InGaZnO$_4$ in the amorphous phase, In atom (bonded to 6 O; 2.76 Å from the defect) at interstitial H (charge -1; as a hydroxyl; nearest metals In at 2.5 Å, Ga at 2.6 Å, Ga at 2.7 Å, In at 2.8 Å and Ga at 2.9 Å) | r2SCAN (remark: not checked against measurements; a learned potential made the glass; metals trap two of the electrons, and in HSE06 such forms are almost never as stable as charge +1; without the cell's charged background, about 0.2 eV higher per unit of positive charge; with the core hole its sign may differ) | In 1s BE shift (initial state only) vs. mean In BE of the defect-free film 0.00 eV | change in the atom's initial-state In 1s binding energy on introducing the defect 0.15 eV